Calculated properties

compound, space group, functional, remark, formation energy [eV/atom]
Cu₂CdGeSe₃Te, Cm, PET-OMat-S (machine-learned potential), -, -0.29
LaNiGe₂Si, I4mm, MACE-MPA-0 (machine-learned potential), -, -0.66
Hf2MnRh, P4/mmm, RPA@r2SCAN, -, -0.62
Ta₃MoGa₂C₂, P3m1, rev-vdW-DF2, doubtful: it includes the strain energy of another functional's geometry, -0.48